DFT results

compound  space group  system  functional  remark  surface energy per unit area [J/m²]
orthorhombic Sc2Te3  Fddd  (100) face, film thickness 8.1 Å  LDA  doubtful: it includes the strain energy of another functional's geometry  0.78
URuB4  Cmmm  (010) surface, 14.0 Å film  r²SCAN  -  2.91
Au3GeSb  P-1  (010) surface, 18.7 Å film  PBEsol  -  0.48
orthorhombic Ir2Ni  Immm  (100) face, film thickness 12.1 Å  LDA (VWN)  doubtful: it includes the strain energy of another functional's geometry  3.29
monoclinic Ba2RuO2Se2  C2/m  (010) face, film thickness 4.0 Å  r²SCAN  -  0.61
orthorhombic Ni5Si  Cmmm  (010) face, film thickness 10.2 Å  r²SCAN  doubtful  2.56
trigonal Zr3Ta2AlC2  P3m1  (11-20) face, film thickness 4.7 Å  r²SCAN  -  2.35
orthorhombic Ca4AuSnN2  Amm2  (010) face, film thickness 3.5 Å  PBEsol  doubtful: the cells may differ in a second way, such as a distortion that only some of them made, so their differences needn't come from the stated change  0.88